According to LAK on r2SCAN geometries, an O atom (bonded to 2 Ga and 2 Zn; 2.93 Å from the defect) at an O vacancy holding two H (charge +2; as one H on metal and a hydroxyl; the missing O was bonded to 3 Ga; nearest metals Ga at 1.8 Å, Ga at 1.8 Å, Ga at 2.5 Å, Ga at 3.3 Å and Ga at 3.4 Å) in amorphous Ga-Zn-O with Ga:Zn = 5:1 (remark: such values missed their lab check; a learned potential made the glass) has a C_Q (e²qQ/h) of ¹⁷O of 3.67 MHz.
At the LAK on r2SCAN geometries level, an O atom (bonded to 3 In and 1 Ga; to 2 In and 1 Ga without the defect; 2.68 Å from the defect) at interstitial H (charge -1; as H on metal; nearest metals In at 1.7 Å, Ga at 2.6 Å, In at 2.8 Å, In at 3.0 Å and In at 3.4 Å) in amorphous In-Ga-O with In:Ga = 2:1 (remark: such values missed their lab check; a learned potential made the glass; usually not the lowest form at this charge; includes a lasting rearrangement of the glass) shows a C_Q (e²qQ/h) of ¹⁷O of 3.72 MHz.
At the DFT-r2SCAN level, an O atom (neighbours Ga at 1.84 Å (which has 4 O), Ga at 1.87 Å (4 O), In at 2.17 Å (5 O); 2.86 Å from the defect) at an O vacancy (charge +2; the missing O was bonded to 2 Ga and 1 Zn; nearest metals Zn at 2.2 Å, In at 2.5 Å, Ga at 2.7 Å, Ga at 3.0 Å and Zn at 3.2 Å) in amorphous In-Ga-Zn-O (In:Ga:Zn = 2:3:1) (remark: such values missed their lab check; a learned potential made the glass) shows a C_Q (e²qQ/h) of ¹⁷O of 5.27 MHz and an electric-field-gradient (EFG) asymmetry η of 0.41.
At the LAK on r2SCAN geometries level, an O atom (bonded to 1 In, 1 Ga and 1 Zn; 2.82 Å from the defect) at interstitial H (charge +1; as a hydroxyl; nearest metals Zn at 2.4 Å, In at 2.6 Å, In at 2.7 Å, In at 2.8 Å and In at 3.4 Å) in amorphous In-Ga-Zn-O (In:Ga:Zn = 3:1:1) (remark: such values missed their lab check; a learned potential made the glass) shows a C_Q (e²qQ/h) of ¹⁷O of 4.68 MHz.
At the HSE06 on r2SCAN geometries level, an O atom (neighbours Ga at 1.85 Å (which has 4 O), In at 2.00 Å (5 O), In at 2.03 Å (5 O); 2.68 Å from the defect) at an O vacancy holding one H (charge +1; as H on metal; the missing O was bonded to 3 In and 1 Ga; nearest metals Ga at 1.9 Å, In at 2.3 Å, In at 2.6 Å, In at 2.7 Å and Ga at 3.6 Å) in amorphous In-Ga-O with In:Ga = 1:1 (remark: such values missed their lab check; a learned potential made the glass) shows a C_Q (e²qQ/h) of ¹⁷O of 5.70 MHz and an electric-field-gradient (EFG) asymmetry η of 0.32.
According to LAK on r2SCAN geometries, an O atom (bonded to 3 Ga; 2.88 Å from the defect) at interstitial H (charge -1; as H on metal; nearest metals Ga at 1.5 Å, Ga at 2.6 Å, Ga at 3.4 Å, Ga at 3.4 Å and Ga at 3.5 Å) in Ga2O3 (amorphous) (remark: such values missed their lab check; a learned potential made the glass; usually not the lowest form at this charge) has a C_Q (e²qQ/h) of ¹⁷O of 3.78 MHz.
At the LAK on r2SCAN geometries level, an O atom (bonded to 3 In; 2.96 Å from the defect) at an O vacancy holding two H (charge +2; as one H on metal and a hydroxyl; the missing O was bonded to 1 In, 1 Ga and 1 Zn; nearest metals Zn at 1.9 Å, Ga at 2.1 Å, In at 2.9 Å, Ga at 3.3 Å and Ga at 3.3 Å) in amorphous In-Ga-Zn-O (In:Ga:Zn = 1:2:1) (remark: such values missed their lab check; a learned potential made the glass) shows a C_Q (e²qQ/h) of ¹⁷O of 4.62 MHz.
At the DFT-r2SCAN level, an O atom (bonded to 4 In; 3.13 Å from the defect) at an O vacancy holding one H (charge +1; as H on metal; the missing O was bonded to 3 In and 1 Ga; nearest metals In at 2.0 Å, In at 2.4 Å, Ga at 2.5 Å, In at 2.6 Å and In at 2.8 Å) in amorphous In-Ga-O with In:Ga = 3:1 (remark: such values missed their lab check; a learned potential made the glass; includes a lasting rearrangement of the glass; the sign means little, as η is near 1) shows a C_Q (e²qQ/h) of ¹⁷O of -1.97 MHz and an electric-field-gradient (EFG) asymmetry η of 0.98.
According to LAK on r2SCAN geometries, an O atom (bonded to 4 In at 2.10 to 2.40 Å) in amorphous In-Zn-O with In:Zn = 5:1 (quenched structure 3, no defects) (remark: such values missed their lab check; a learned potential made the glass) has a C_Q (e²qQ/h) of ¹⁷O of -2.31 MHz.
According to LAK on r2SCAN geometries, an O atom (bonded to 4 In; 3.18 Å from the defect) at interstitial H (charge -1; as a hydroxyl; nearest metals In at 2.3 Å, In at 2.7 Å, In at 2.7 Å, In at 2.8 Å and In at 3.1 Å) in In2O3 (amorphous) (remark: such values missed their lab check; a learned potential made the glass; it may ionize in a larger cell; metals trap two of the electrons, and in HSE06 such forms are almost never as stable as charge +1; includes a lasting rearrangement of the glass) has a C_Q (e²qQ/h) of ¹⁷O of 4.43 MHz.
According to LAK on r2SCAN geometries, an O atom (bonded to 1 Ga and 2 Zn at 1.82 to 1.97 Å) in amorphous Ga-Zn-O with Ga:Zn = 1:1 (quenched structure 8, no defects) (remark: such values missed their lab check; a learned potential made the glass) has a C_Q (e²qQ/h) of ¹⁷O of 4.89 MHz.
According to DFT-r2SCAN, an O atom (bonded to 1 In and 2 Ga; 3.67 Å from the defect) at interstitial H (charge +1; as a hydroxyl; nearest metals Ga at 2.3 Å, Ga at 2.6 Å, Ga at 2.8 Å, Ga at 2.8 Å and Ga at 2.8 Å) in amorphous In-Ga oxide (In:Ga = 1:5) (remark: such values missed their lab check; a learned potential made the glass; the sign means little, as η is near 1) has a C_Q (e²qQ/h) of ¹⁷O of -4.79 MHz and an electric-field-gradient (EFG) asymmetry η of 0.97.
According to HSE06 on r2SCAN geometries, an O atom (bonded to 1 In and 2 Zn; 2.97 Å from the defect) at an O vacancy holding one H (charge +1; as H on metal; the missing O was bonded to 1 Ga and 3 Zn; nearest metals Zn at 1.8 Å, Zn at 2.0 Å, Zn at 2.3 Å, Ga at 2.9 Å and Zn at 3.4 Å) in amorphous In-Ga-Zn-O (In:Ga:Zn = 2:1:3) (remark: such values missed their lab check; a learned potential made the glass) has a C_Q (e²qQ/h) of ¹⁷O of 5.52 MHz.
At the LAK on r2SCAN geometries level, an O atom (bonded to 2 Ga and 2 Zn at 1.88 to 2.26 Å) in amorphous Ga-Zn-O with Ga:Zn = 2:1 (quenched structure 4, no defects) (remark: such values missed their lab check; a learned potential made the glass) shows a C_Q (e²qQ/h) of ¹⁷O of 1.80 MHz.
At the DFT-r2SCAN level, an O atom (bonded to 2 Ga and 1 Zn; 2.48 Å from the defect) at an O vacancy with one H 4.2 Å away (charge -1; as H on metal; the missing O was bonded to 1 In and 2 Ga; the metals nearest to the vacant site are Zn at 1.7 Å, In at 1.8 Å, In at 2.3 Å, In at 2.4 Å and Ga at 3.5 Å) in amorphous In-Ga-Zn oxide (In:Ga:Zn = 4:1:1) (remark: such values missed their lab check; a learned potential made the glass; metals trap two of the electrons, and in HSE06 such forms are almost never as stable as charge +1) shows a C_Q (e²qQ/h) of ¹⁷O of 5.49 MHz and an electric-field-gradient (EFG) asymmetry η of 0.36.
According to HSE06 on r2SCAN geometries, an O atom (bonded to 1 In and 3 Zn; 2.96 Å from the defect) at an O vacancy holding one H (charge -1; as H on metal; the missing O was bonded to 1 In and 2 Zn; nearest metals Zn at 1.7 Å, Zn at 1.9 Å, In at 2.1 Å, Zn at 3.3 Å and Zn at 3.5 Å) in amorphous In-Zn-O with In:Zn = 1:1 (remark: such values missed their lab check; a learned potential made the glass; it may ionize in a larger cell; metals trap two of the electrons, and in HSE06 such forms are almost never as stable as charge +1) has a C_Q (e²qQ/h) of ¹⁷O of -2.35 MHz.